Simulation summary

* PdNi2InSb in #156: mBEEF volume per atom 16.1 A^3/atom
* UCo2Ni2In in #115: HSE06 (remark: doubtful: it includes the strain energy of another functional's geometry) energy relative to the Imm2 ordering -7.177 meV/atom
* Nb3Mo13 in #38: r²SCAN+SOC (remark: doubtful: it includes the strain energy of another functional's geometry) formation energy from the elements -0.07 eV atom⁻¹
* Sr2HfNiO6 in P4/mmm: PET-OMat-S (machine-learned potential) G_Hill 75.11 GPa, Young's modulus E in the Hill approximation 189.7 GPa, elastic stiffness c11 279.4 GPa, elastic stiffness c12 72.25 GPa, elastic stiffness c13 56.46 GPa, elastic stiffness c33 269.8 GPa
* Cs2NaCoC6N6 in #225, (001)-plane biaxial strain: +1.2%: DD-r²SCANH calculated energy gap 9.75 eV
* HfTa2Te6 in C2/m, at 2 GPa: r²SCAN+D3(BJ) average DOS within approximately ±0.2 eV of the Fermi level 0.514 states/eV per atom
* Ba5SrLa2In8 in I4/mmm, +2% biaxial strain in the (100) plane: vdW-DF average DOS within approximately ±0.4 eV of the Fermi level 0.739 states/eV per atom
* BaGeS2O8 in #166: r2SCAN (remark: doubtful) average electron effective mass 1.28 m₀
* Li3CrH6 in #12: PBEsol (remark: doubtful) directionally averaged hole effective mass (harmonic mean) 5.318 m₀
* Nb2Fe3Co in P63/mmc: MACE-MPA-0 (machine-learned potential) G_Hill 49.07 GPa, Young's modulus E in the Hill approximation 134.1 GPa, elastic stiffness c11 243.4 GPa, elastic stiffness c12 125.9 GPa, elastic stiffness c13 124.2 GPa, elastic stiffness c33 267.8 GPa
* IrPd2 in I4/mmm, at 4 GPa: mTASK average DOS within approximately ±0.2 eV of the Fermi level 1.602 states/eV per atom, average Fermi velocity 3.535 10⁵ m/s
* FeGaAl in P42/mmc: r2SCAN (remark: not the ground state) net magnetic moment μ 0.50 μB/atom